Simulation summary

Q: What does DFT (r2SCAN) give for a neutral vacant hafnium site (VHf) in AgInHfS4 (Imma) (vs. pure elements, 56 atoms/cell)?
A: The defect formation energy is 9.44 eV.